SrCa2Ga2 (space group P4/mbm), La_Sr, 1 out of 6
functional: HSE06 hybrid DFT
remark: doubtful
substitution energy: -0.1 eV

Cs2SrSn2S4 (space group C2/m)
functional: PET-OMat-S (machine-learned potential)
lowest optical phonon at the zone centre (negative if imaginary): 15.87 cm⁻¹

Cd2SnS2Se (space group P3m1)
functional: r2SCAN meta-GGA
remark: doubtful: the gap is so narrow that the bands may be crossed or inverted
calculated smallest direct gap: 1.124 eV

MgZrSb, slab cut parallel to the (100) plane, film thickness ~11 Å, plane indexed on the ordered lattice, Cd replacing the outermost Mg atoms
functional: vdW-DF3-opt2
density of states within about 0.2 eV of the Fermi level: 0.430 states/eV per atom